formula  space group  system  method  remark  result
V12PtGe3  Pmmm  -  r2SCAN  the magnetic order is undecided  largest atomic moment 0.39 μB; magnetisation 0.00 T; size of the spin polarisation at Fermi level 0.00 %; lead of parallel spins over the best other order -1 meV per magnetic atom
Ba2Sc2O5  Pbam  (010) surface  r²SCAN+rVV10  -  ionization potential 4.57 eV
Eu1 In1 Li4  F-43m, No. 216  -  r2SCAN  -  density 3.77 g/cm³; energy above competing phases 16 meV/atom; cohesive energy 2.03 eV/atom; states at Fermi level 0.41 per eV per atom
La2 O6 W1  Pmn21, No. 31  point defect Zr_La  the study of a defect in HSE06 (with r²SCAN's lattice and size correction)  -  defect's donor level by HSE06, below the conduction-band bottom 0.79 eV; defect's deepest level by HSE06, from the nearer band edge 0.98 eV
HgCd4Te5  I-4  -  r2SCAN  -  electronic permittivity by r2SCAN 8.41
Mg2 N3 P1  Cc, No. 9  -  r2SCAN  -  net moment 0.00 μB per atom
Al1 Se3 Si1(0001) surface  P-31m, No. 162  -  r2SCAN  -  ionization potential 6.21 eV
Pd2Se3  R-3m  (0001) surface  r2SCAN  -  adsorption energy of O by r2SCAN 2.119 eV; adsorption energy of OOH by r2SCAN 4.42 eV; adsorption energy of O less that of OOH by r2SCAN -2.30 eV
In1 La4 Sb2(103) surface  I-42d, No. 122  -  r²SCAN+rVV10  -  surface energy 1.01 J/m²
Sc1 Te2  P-3m1, No. 164  -  r²SCAN+rVV10  -  shear modulus 6 GPa; Young's modulus 16 GPa
YZr2N2  Immm  neutral N vacancy  r2SCAN  -  change of the net moment by a vacancy 0.00 μB
Rh1 Sb1 Sr1  P21/c, No. 14  -  r2SCAN  -  shear modulus 21 GPa; Young's modulus 55 GPa